DFT results

When Rh_{i} in β-silicon nitride in P6_3/m (total magnetic moment 1 μB for q = -2 and 0 μB for q = -3) is calculated with DD-r²SCAN (remark: one charge is never the lowest (negative U); the same atoms are lower as another defect; such values missed their lab check), the lattice relaxation energy in charge state -2, starting from the relaxed structure of charge state -3 is 0.99 eV, the Huang–Rhys factor S for relaxation in charge state -2 from the geometry of charge state -3 is 21, the effective phonon energy ħΩ in charge state -2, along the -2/-3 configuration coordinate is 41 meV, the lattice relaxation energy in charge state -3, starting from the relaxed structure of charge state -2 is 1.42 eV, the Huang–Rhys factor S for relaxation in charge state -3 from the geometry of charge state -2 is 20 and the effective phonon energy ħΩ in charge state -3, along the -2/-3 configuration coordinate is 65 meV.
When cleavage fracture on (211) planes in NaCl (sodium chloride) in Fm-3m (for a stepped cleave in a cell measuring 7.92 by 9.69 Å) is calculated with PBEsol on rescaled r²SCAN geometries (remark: not checked against measurements), the relaxed work of separation W_sep for the lowest-energy structure found with r2SCAN (both surfaces combined) is 0.786 J m-2.
We ran DFT (r2SCAN) on La-doped tetragonal (P42/nmc) HfO2 with La on 6.25% of cation sites and compensating vacancies on 1.56% of O sites (epitaxial constraint: polar phase (111), biaxial strain -1%, orientation of lowest energy for this phase, 1 SQS, Hf30La2O63) (remark: not checked against measurements; the tetragonal cell is distorted, and is tetragonal only on average) and found that its average high-frequency dielectric constant ε_∞ is 4.70.
When the (H_{i}–Vac_{C}) defect complex in 4H-silicon carbide in P6_3mc (4H polytype, charge 0, spin 1/2, on the quasi-cubic site of C, about Cs symmetry, nucleus: Si with 1 H at 1.56 Å and 3 C at 1.86 to 1.88 Å, 3.26 Å from the atom with the most spin) is calculated with PBEsol on HSE06 geometries, the integrated spin magnetization in the atom's Voronoi volume is 0.107 electrons.
When a MgO/CaO superlattice (rock salt, (111) orientation) (layers alternately 1 and 1 cation planes thick, unstressed cell, SG R-3m) is calculated with r²SCAN+rVV10 (remark: not checked against measurements), the relative contribution of O orbitals to the VB edge is 0.98, the Ca contribution to the conduction band minimum is 0.90 and the O contribution to the conduction band minimum is 0.08.
When Cl on Se's site in free-standing monolayer 1T-ZrSe2 is calculated with dielectric-dependent range-separated hybrid r²SCAN, the thermodynamically stable charge state with the Fermi level at mid-gap is 1 e, the highest stable charge state is 1 e and the lower end of the range of stable charges is 0.00 e.
We ran DLPNO-CCSD(T)/CBS//B3LYP-D4 plus ωB97M-V/SMD solvation on the reaction Si(SiH3)F2-SiH3 + HF (Si-Si cleavage, aqueous, Si cluster model) (2 extra explicit H2O, [etchant] = 1 M, associative pathway) (remark: this method missed its lab check; the change with temperature is unreliable) and found that its common logarithm of the transition-state theory (TST) rate per bond per second in 1 molar etchant at 80 °C is -4.1.
We ran rev-vdW-DF2 on a 5-atom Sn cluster on bare MgO(100) (unreacted with the surface) (remark: the same calculation in r2SCAN+rVV10 missed its lab check; the flat form isn't level) and found that its energy of the heaped or upright form less the flat-lying form is -0.24 eV.
We ran DFT (r2SCAN) on an O atom (neighbours Ga at 1.86 Å (which has 4 O), In at 2.14 Å (6 O), In at 2.19 Å (6 O), In at 2.39 Å (4 O); 3.27 Å from the defect) at an O vacancy holding one H (charge -1; as H on metal; the missing O was bonded to 2 In and 2 Zn; nearest metals Zn at 2.0 Å, In at 2.3 Å, In at 2.4 Å, Ga at 2.5 Å and Zn at 2.6 Å) in amorphous In-Ga-Zn oxide (In:Ga:Zn = 3:1:1) (remark: not checked against measurements; a learned potential made the glass; it may ionize in a larger cell; metals trap two of the electrons, and in HSE06 such forms are almost never as stable as charge +1; without the cell's charged background, about 0.2 eV higher per unit of positive charge; with the core hole its sign may differ) and found that its initial-state O 1s core-level binding energy shift relative to the O average in the defect-free film is 0.34 eV and its O 1s binding energy shift without final-state effects, relative to the same atom in the absence of the defect is -0.34 eV.
When the Si(OSiH3)3-CH3 + H2O2 reaction in water (Si–C bond oxidation, low-k OSG cluster model) (stepwise oxidation mechanism, 3 additional explicit waters, etchant concentration 1 mol/L) is calculated with ωB97M-V/SMD//B3LYP-D4 (remark: this method missed its lab check; probably too high, as this functional overestimates saddles with a long O-O bond), the in vacuo electronic energy contribution to the free energy of activation at 25 °C is 58.8 kJ/mol, the continuum solvation contribution to the Gibbs energy of activation at 25 °C is 50.4 kJ/mol, the ZPE correction to the activation free energy at 25 °C is 6.2 kJ/mol, the thermal contribution to the activation enthalpy (excluding zero-point energy) at 25 °C is -4.5 kJ/mol and the entropic contribution (−TΔS‡) to the Gibbs free energy of activation at 25 °C is 66.4 kJ/mol.
When a single O atom adsorbed on free-standing puckered GeSe monolayer is calculated with hybrid DFT (HSE06) (remark: the same atoms are lower as another defect; such sites, shapes and spins missed their lab check), the total magnetic moment (spin only) in charge state +2 is 0.0 Bohr magnetons, the shortest O–Ge bond length, charge state +2 is 1.75 Å, the Δz of O above the outermost atomic plane (q = +2) is 0.80 Å, the Bader (QTAIM) charge of the O atom, q = +2 is -1.27 e, the total magnetic moment (spin only) in charge state 0 is 0.0 Bohr magnetons and the shortest O–Ge bond length, charge state 0 is 1.75 Å.
When one impact of a neutral 25 eV He atom on bare W(100) (incident along the normal, on a line that passes 1.41 Å from W at the top and 1.74 Å from W at the top, slab at 0 K, depths below the host's highest atom, negative above it) is calculated with r²SCAN molecular dynamics (remark: one trajectory, not a mean), the potential energy change ΔV at 82.6 fs along the trajectory is 3.22 eV and the potential energy change ΔV at 208.6 fs along the trajectory is 2.74 eV.